{"compound": "TiN", "space_group": "Fm-3m", "system": "randomly placed Cu atoms on Ti sites, 2.9 per 100 lattice sites, or 6% of the Ti sites", "method": "DFT (PBEsol)", "RMS atomic displacement from lattice sites [angstrom]": 0.05, "maximum principal strain across cells, referenced to the volume-matched perfect crystal, with an uncertainty of up to 2 percentage points [%]": 0.2}
{"compound": "scandium trialuminide", "space_group": "Pm-3m, no. 221", "system": "Mo randomly substituted for Sc, 48% of Sc sites, equivalent to 12.0 per 100 total lattice sites", "method": "DFT (PBEsol)", "RMS atomic displacement from lattice sites [angstrom]": 0.13, "maximum principal strain across cells, referenced to the volume-matched perfect crystal, with an uncertainty of up to 2 percentage points [%]": 0.8}
{"compound": "NiSi2", "space_group": "Fm-3m", "system": "randomly placed Co atoms on Ni sites, 2.9 per 100 lattice sites, or 9% of the Ni sites", "method": "DFT (PBEsol)", "RMS atomic displacement from lattice sites [angstrom]": 0.01, "maximum principal strain across cells, referenced to the volume-matched perfect crystal, with an uncertainty of up to 2 percentage points [%]": 0.2}
{"compound": "Rh", "space_group": "Fm-3m", "system": "randomly placed Ta atoms on Rh sites, 5.8 per 100 lattice sites", "method": "DFT (PBEsol)", "RMS atomic displacement from lattice sites [angstrom]": 0.04, "maximum principal strain across cells, referenced to the volume-matched perfect crystal, with an uncertainty of up to 2 percentage points [%]": 0.1}
{"compound": "nickel monosilicide", "space_group": "Pnma, no. 62", "system": "Mo randomly substituted for Ni, 12% of Ni sites, equivalent to 6.2 per 100 total lattice sites", "method": "DFT (PBEsol)", "remark": "a cell changed shape, which a film might not allow", "RMS atomic displacement from lattice sites [angstrom]": 0.15, "maximum principal strain across cells, referenced to the volume-matched perfect crystal, with an uncertainty of up to 2 percentage points [%]": 6.3}
{"compound": "dicobalt silicide", "space_group": "Pnma, no. 62", "system": "Si randomly substituted for Co, 9% Co-site defects, equivalent to 6.2 in every 100 lattice sites, spins initialized ferromagnetically", "method": "DFT (PBEsol)", "RMS atomic displacement from lattice sites [angstrom]": 0.16, "maximum principal strain across cells, referenced to the volume-matched perfect crystal, with an uncertainty of up to 2 percentage points [%]": 1.7}
{"compound": "cobalt disilicide", "space_group": "Fm-3m, no. 225", "system": "Co randomly substituted for Si, 9% Si-site defects, equivalent to 5.8 in every 100 lattice sites, spins initialized ferromagnetically", "method": "DFT (PBEsol)", "RMS atomic displacement from lattice sites [angstrom]": 0.02, "maximum principal strain across cells, referenced to the volume-matched perfect crystal, with an uncertainty of up to 2 percentage points [%]": 0.3}
{"compound": "copper", "space_group": "Fm-3m, no. 225", "system": "Rh randomly substituted for Cu, 12.0 for every 100 atomic sites of the perfect crystal", "method": "DFT (PBEsol)", "RMS atomic displacement from lattice sites [angstrom]": 0.04, "maximum principal strain across cells, referenced to the volume-matched perfect crystal, with an uncertainty of up to 2 percentage points [%]": 0.2}